Simulation summary

crystal  symmetry  case  theory  EA [eV]
(11-20)-oriented RbCaCO3F surface  P-6m2, hexagonal  10.2 Å thick layer  PBEsol  1.49